According to DD-PBE0 on HSE06 geometries, a substitutional Rh impurity at the Hf site (Rh(Hf)) in monoclinic HfO2 [No. 14] (charge +2, spin 3/2, about C1 symmetry, nucleus: O with 1 Rh at 1.90 Å and 2 Hf at 2.11 to 2.17 Å, 1.9 Å from the atom with the most spin) (remark: a lower, rearranged state exists) has an isotropic ¹⁷O hyperfine constant A_iso of -4.19 MHz, an electron–nuclear dipolar coupling constant T for ¹⁷O (A∥ = A_iso + 2T) of -8.71 MHz, a ¹⁷O quadrupole coupling constant of -6.21 MHz and a N↑ − N↓ in the atom's Voronoi cell of 0.145 electrons.
According to DD-PBE0 on HSE06 geometries, the N-Y pair (N(O)–Y(Zr)) in monoclinic ZrO2 (charge -1, spin 1/2, on the O site with 4 Zr at a mean 2.21 Å, about C1 symmetry, nucleus: O with 3 Zr at 2.13 to 2.24 Å and 1 Y at 2.29 Å, 2.81 Å from the atom with the most spin) (remark: this charge is never the stable one) has an isotropic ¹⁷O hyperfine constant A_iso of -4.66 MHz, an electron–nuclear dipolar coupling constant T for ¹⁷O (A∥ = A_iso + 2T) of -3.77 MHz, a ¹⁷O quadrupole coupling constant of 1.10 MHz and a N↑ − N↓ in the atom's Voronoi cell of 0.020 electrons.
At the r2SCAN on HSE06 geometries level, the Sc-vacancy pair (Sc(Hf)–Va(O)) in HfZrO4 [No. 7] (polar orthorhombic phase, Hf and Zr in alternate (001) planes, charge 0, spin 1/2, on the O site with 2 Hf and 1 Zr at a mean 2.11 Å, about C1 symmetry, nucleus: O with 2 Hf at 2.09 to 2.34 Å and 2 Zr at 2.18 to 2.22 Å, 2.22 Å from the atom with the most spin) (remark: in a test radical the isotropic part was over 25% off the all-electron value) shows an isotropic ¹⁷O hyperfine constant A_iso of -14.3 MHz and an electron–nuclear dipolar coupling constant T for ¹⁷O (A∥ = A_iso + 2T) of -4.25 MHz.
According to PBEsol on HSE06 geometries, a substitutional Rh impurity at the Al site (Rh(Al)) in alpha-Al2O3 (charge -1, spin 1/2, about C1 symmetry, nucleus: O with 4 Al at 1.81 to 2.01 Å, 4.27 Å from the atom with the most spin) has an isotropic ¹⁷O hyperfine constant A_iso of -6.01 MHz, an electron–nuclear dipolar coupling constant T for ¹⁷O (A∥ = A_iso + 2T) of -0.82 MHz and a N↑ − N↓ in the atom's Voronoi cell of 0.005 electrons.
According to r2SCAN on HSE06 geometries, a substitutional Fe impurity at the Mg site (Fe(Mg)) in MgO [No. 225] (charge +2, spin 2, about D4h symmetry, nucleus: O with 1 Fe at 1.90 Å and 5 Mg at 2.14 to 2.39 Å, 1.9 Å from the atom with the most spin, mean of 4 alike) (remark: in a test radical the isotropic part was over 25% off the all-electron value) has an isotropic ¹⁷O hyperfine constant A_iso of -6.06 MHz and an electron–nuclear dipolar coupling constant T for ¹⁷O (A∥ = A_iso + 2T) of 2.27 MHz.